{"formula": "C2HfNb", "sg": "P4/mmm", "xc": "PBEsol", "mean atomic volume [Å3/atom]": 11.6}
{"formula": "STe2Zn3", "sg": "I-4m2", "xc": "PBEsol+D3", "K_0 [GPa]": 73}